Simulation summary

Calculations on Pb7S4Se3 (R-3m) (R-3m ordering, 43% unlike pairs) with PET-OMat-S (machine-learned potential) yield a total energy with respect to the R-3m configuration with 29% unlike-atom pairs of 0.287 meV atom⁻¹.